First-principles data

Compound, Case, Theory, Remark, Result
Ru(C2H4)Cl(CO)3 on Ru(0001), -, rev-vdW-DF2, "a ligand is bound by another atom than usual; some starts fell apart, so it may be short-lived", longest C-O bond length within the adsorbate 1.24 Å; Ru-O bond length within the adsorbate 2.33 Å; Ru-Cl bond length within the adsorbate 2.57 Å
Ti(CH3CH(CH3)OH)(CH3CH(CH3)O)2(NH2) adsorbed on N/Ti-terminated TiN(100), -, rev-vdW-DF2, -, longest C-O bond length within the adsorbate 1.48 Å; Ti-N bond length within the adsorbate 2.04 Å
Co(CO)4 on Si-terminated CoSi2(111) with 3.6 preadsorbed CO per nm², 1.12 nm² of surface per periodic cell, rev-vdW-DF2, -, longest C-O bond length within the adsorbate 1.28 Å